Calculated properties

According to GGA-PBEsol, monoclinic Ca2LaTaO6 [C2/m] has a lowest zone-centre optic mode frequency (negative when imaginary) of -41.25 cm-1, a mean clamped-ion dielectric constant of 4.518 and a direction-averaged n(0) of 2.126.